CH3-terminated Si(111), one impact of a neutral 50 eV Ar atom, incidence along the normal, b = 0.96 Å to H at height 2.3 Å above the top and b = 0.99 Å to H at height 2.3 Å above the top, aimed 0.1 Å from the highest Si atom, slab at 0 K, depths referenced to the host's highest atom, positive below, negative above by r²SCAN molecular dynamics (remark: one trajectory, not a mean) → distance between the projectile and the closest atom at time 28 fs 1.37 Å, distance between the projectile and the closest atom at time 40.7 fs 2.57 Å, distance between the projectile and the closest atom at time 73.4 fs 2.32 Å, distance between the projectile and the closest atom at time 143.6 fs 2.92 Å, distance between the projectile and the closest atom at time 224.1 fs 3.08 Å, distance between the projectile and the closest atom at time 304.7 fs 3.13 Å
ScAl (Pm-3m), vacancy-assisted cadmium migration, Sc sublattice, paired with V_Sc, rich limits at the elemental references or the onset of spontaneous vacancy formation, other compounds not considered by PBEsol on r²SCAN geometries (remark: the same calculation in r2SCAN missed its lab check; the whole cell distorts, so it may depend on the cell's size; an upper bound; diffusion in real samples may be far faster) → E_a for diffusion, equilibrium c_v, Sc-rich 2.76 eV, E_a for diffusion, equilibrium c_v, Al-rich 1.83 eV